DFT results

trigonal Lu3Cu3SeS5 (space group P31m, #157) by r²SCAN+D3(BJ) → theoretical minimum direct energy gap 2.220 eV
rhombohedral ordered LiMg0.5Hg0.5N (space group R3m, #160) by hybrid DFT (HSE06) → theoretical minimum direct energy gap 0.462 eV, harmonic mean of the directional hole effective masses 0.383 m_e